Simulation summary

formula  space group  method  remark  formation energy referenced to the Pmm2 phases of Pt₃Li₃ZnSn and Pt₃Li₃ZnGe [meV atom⁻¹]
Pt₆Li₆Zn₂SnGe  Fmm2  GGA-PBEsol  doubtful: it includes the strain energy of another functional's geometry  0.439